First-principles data

Sr2BN2Cl [Pnma] by DFT-r2SCAN => shear modulus 20 GPa, Young's modulus 54 GPa
AcVO4 [P21/c], Si on V's site by derived from HSE06, and from the study of a defect (r²SCAN, against HSE06's band edges, with one trapped carrier's self-interaction removed) => distance of the dopant's acceptor level from the nearer band edge 1.69 eV
1T-VSe2 [P-3m1] by r²SCAN+rVV10 => exfoliation energy 22.3 meV/Å²
PbSnSe2 [Amm2] by DFT-HSE06 => calculated least direct gap 0.91 eV